Relaxed structures from a DFT study of the aqueous oxidation of the Ge-Si bond of GeH(SiH3)(OH)-SiH3 (a cluster model of SiGe) by H2O2 with NH3; 3 further explicit waters, its parts already together, multistep oxidation

They can include metastable forms and fragments. Learned potentials proposed many of the starting structures.

The reactants' complex (1 Ge, 19 H, 1 N, 6 O and 2 Si atoms, singlet), relaxed in B3LYP-D4 in a continuum of water:
29
pbc="F F F"
O 0.333 -0.54 0.632
Ge 1.939 0.274 1.044
Si 1.756 2.553 0.316
Si 3.505 -1.099 -0.136
O -1.633 -0.468 -2.066
O -0.202 -0.656 -2.003
N -1.878 2.063 -1.327
O -0.468 -3.118 0.949
O -2.042 0.404 1.575
O -2.81 -1.786 0.083
H -0.454 -0.102 1.047
H 2.093 0.167 2.578
H 3.001 3.293 0.646
H 1.54 2.585 -1.152
H 0.603 3.204 0.989
H 4.887 -0.621 0.121
H 3.222 -1.022 -1.592
H 3.377 -2.508 0.314
H -1.745 0.533 -1.825
H -0.009 -0.639 -1.023
H -1.825 2.072 -0.306
H -1.14 2.68 -1.675
H -2.77 2.493 -1.585
H -0.046 -2.229 0.846
H -0.085 -3.66 0.243
H -2.457 -0.373 1.122
H -2.173 0.245 2.522
H -2.432 -1.369 -0.728
H -2.088 -2.377 0.393

The products' complex (1 Ge, 19 H, 1 N, 6 O and 2 Si atoms, singlet), relaxed in B3LYP-D4 in a continuum of water:
29
pbc="F F F"
O 1.956 -0.54 -0.824
Ge 1.284 1.104 -1.24
Si 2.809 2.83 -0.59
Si -3.369 -0.272 -1.38
O -2.048 -0.475 -0.474
O -0.19 1.358 -0.222
N -0.196 -2.355 -0.8
O 0.194 0.592 2.389
O 2.554 -0.639 1.846
O -1.956 -1.153 2.083
H 2.264 -0.577 0.118
H 0.868 0.938 -2.712
H 4.098 2.645 -1.301
H 3.024 2.735 0.875
H 2.234 4.155 -0.929
H -4.631 -0.359 -0.581
H -3.391 1.058 -2.062
H -3.483 -1.302 -2.46
H -0.173 -2.982 0.01
H -0.917 0.673 -0.382
H 3.263 -0.042 2.128
H 0.688 -1.796 -0.839
H -1.008 -1.657 -0.704
H 0.092 0.977 1.484
H -0.546 -0.059 2.426
H -0.296 -2.914 -1.652
H 1.712 -0.195 2.134
H -2.078 -0.888 1.122
H -2.761 -0.859 2.534

An intermediate (1 Ge, 19 H, 1 N, 6 O and 2 Si atoms, singlet), relaxed in B3LYP-D4 in a continuum of water:
29
pbc="F F F"
O -1.336 1.35 -0.814
Ge 0.033 2.515 -0.218
Si -0.383 2.716 2.144
Si 2.167 1.587 -0.833
O 1.384 -0.165 -1
O 0.394 -0.304 -2.062
N 0.188 -1.345 1.183
O 0.193 -4.046 0.243
O -2.478 -0.351 0.944
O -0.131 -2.979 -2.252
H -1.978 1.816 -1.373
H -0.337 3.857 -0.904
H 0.506 3.753 2.733
H -1.796 3.089 2.42
H -0.1 1.423 2.821
H 2.831 2.964 -0.54
H 2.974 0.847 0.194
H 2.519 1.572 -2.285
H 0.674 -0.857 0.382
H -0.38 0.21 -1.704
H 0.676 -1.145 2.061
H 0.19 -2.37 0.995
H -0.795 -1.006 1.241
H -0.605 -4.555 0.449
H 0.064 -3.729 -0.687
H -2.148 0.328 0.301
H -2.878 0.154 1.668
H 0.062 -2.009 -2.191
H 0.491 -3.319 -2.914
